Calculated properties

| Formula | Space group | Case | Theory | Remark | Result |
|---|---|---|---|---|---|
| Li7CuCo8C32O32 | No. 215 | - | r2SCAN meta-GGA | - | ρ 1.78 g/cm^3; E_hull (compound itself excluded from the hull) 357 meV/atom; atomization energy per atom 5.64 eV per atom |
| Mo3B2S9 | No. 189 | (0001) surface | r2SCAN+rVV10 | - | surface energy per unit area 0.17 J/m^2 |
| Zr5Si3C | No. 193 | - | r2SCAN meta-GGA | - | ρ 5.89 g/cm^3; E_hull (compound itself excluded from the hull) 27 meV/atom; atomization energy per atom 6.49 eV per atom; DOS at the Fermi level 0.57 per eV per atom |
| Ni3SiBi2 | No. 194 | - | r2SCAN meta-GGA | - | ρ 9.47 g/cm^3; E_hull (compound itself excluded from the hull) 82 meV/atom; atomization energy per atom 4.07 eV per atom; DOS at the Fermi level 0.40 per eV per atom |
| NaInSn3Se2S6 | No. 164 | - | r2SCAN+rVV10 | - | Wulff-shape surface energy Σγ_hkl A_hkl/ΣA_hkl 0.36 J/m^2; largest {hkl} Wulff area fraction 37 %; Wulff shape flatness 2.15; degree of elongation of the equilibrium particle shape 1; equilibrium crystal shape (ECS) sphericity Ψ 0.83; formation energy ΔEf for a 5 nm crystallite -0.592 eV per atom |
| YIn2SbO7 | No. 63 | - | r2SCAN meta-GGA | - | shear modulus G 82 GPa; Young's modulus of elasticity 214 GPa |
| gallium phosphate | No. 82 | - | a search for surface states (r2SCAN) | may differ on a face or cut of like energy | computed portion of the bandgap spanned by surface states 1.68 eV; computed energy by which filled surface states extend into the bandgap 1.36 eV; computed energy depth to which empty surface states extend into the bandgap 0.31 eV |
| La2ThScNi4 | Pm | - | r2SCAN meta-GGA | - | bulk elastic modulus 77 GPa |